First-principles data

Compound	Symmetry	System	Functional	Remark	Result
V7Ni	Im-3m	Co substituting for Ni, 1 in 4	rev-vdW-DF2	-	N(E) within ~0.4 eV of E_F 1.373 states/eV per atom
Zr₅Ir₃	P6₃/mcm	Au_Ir defect, 8.33% Au	DFT-r2SCAN	-	N(E) within ~0.4 eV of E_F 0.834 states/eV per atom
W2MoSi5C8	R3m	Ge substituting for C (site 1 of 8), 12.5% Ge	OFR2	-	N(E) within ~0.4 eV of E_F 0.396 states/eV per atom
Zr₂C	P-3m1	-	DFT-r2SCAN	-	N(E) within ~0.4 eV of E_F 0.737 states/eV per atom
Sc3CoGa3Ge2	P31m	Al substituting for Ge, 1 in 6	DFT-PBEsol	-	N(E) within ~0.4 eV of E_F 0.337 states/eV per atom
Ca₂GaAl₂	C2/m	-	PBEsol+D3	-	N(E) within ~0.4 eV of E_F 0.481 states/eV per atom
Ta2Mo5	R-3m	neutral Mo vacancy (next to 10 Mo and 4 Ta), 28-atom cell	MS-PBEl	-	N(E) within ~0.4 eV of E_F 0.597 states/eV per atom
TiNb₂Ga₄	I4/mmm	V_Ga[0] defect, 28-atom cell	HISS	-	N(E) within ~0.4 eV of E_F 0.354 states/eV per atom
MgTi₅N₆	C2/m	Sn_Ti defect (site 1 of 3), 1 in 15	DFT-PBEsol	-	N(E) within ~0.4 eV of E_F 0.300 states/eV per atom
TiNbWN3	P3m1	-	BEEF-vdW	-	N(E) within ~0.4 eV of E_F 0.302 states/eV per atom
Hf₆ZrNbN₈	P3m1	C_N defect (site 7 of 8), 12.5% C	WC	-	N(E) within ~0.4 eV of E_F 0.260 states/eV per atom
Co₄Pt₅Cu	P4/mmm	-	HSE12s	doubtful: it relaxed to a cell whose proportions differ from the given one's by over 8%	N(E) within ~0.4 eV of E_F 0.280 states/eV per atom; near-E_F spin polarization -28.30 %; highest spin moment of any atom 2.652 μB
ZrW₄O₁₂	I4/mmm	-	DFT-r2SCAN	-	N(E) within ~0.4 eV of E_F 0.261 states/eV per atom
RbPd₂F₅	Imma	V_F[0] defect (site 2 of 2), 32-atom cell	DFT-PBEsol	doubtful: the cell isn't fully relaxed	N(E) within ~0.4 eV of E_F 0.448 states/eV per atom
ordered NbWS₃.₅Se₀.₅	P1	-	r2SCAN+D3(BJ)	-	N(E) within ~0.4 eV of E_F 0.448 states/eV per atom
Sr2Au4Al3Ge	P-4m2	neutral Al-on-Ge antisite, 40-atom cell	MGGAC	-	N(E) within ~0.4 eV of E_F 0.392 states/eV per atom
SrW4O12	Im-3m	-	r2SCAN+SOC	-	N(E) within ~0.4 eV of E_F 0.143 states/eV per atom
NbRh	P4/mmm	-	HISS	-	N(E) within ~0.4 eV of E_F 0.663 states/eV per atom
HfTi₆SiC₄	P-6m2	Zr_Ti defect (site 2 of 3), 1 in 24	DFT-PBEsol	-	N(E) within ~0.4 eV of E_F 0.449 states/eV per atom
La2Cr2CSi2	I4/mmm	-	vdW-DF-cx	-	N(E) within ~0.4 eV of E_F 0.852 states/eV per atom
W₆Mo	Fmmm	Ta_Mo defect, 25% Ta	DFT-HSE06	-	N(E) within ~0.4 eV of E_F 0.335 states/eV per atom
Sr6AgIn	C2/m	neutral In-on-Sr antisite (13-fold site), 32-atom cell	vdW-DF3-opt1	-	N(E) within ~0.4 eV of E_F 0.986 states/eV per atom
Pt₃B	P6₃22	C_B defect, 1 in 6	SCAN	-	N(E) within ~0.4 eV of E_F 0.422 states/eV per atom
FeCo₅Al₆	Cmmm	-	DFT-r2SCAN	-	N(E) within ~0.4 eV of E_F 0.278 states/eV per atom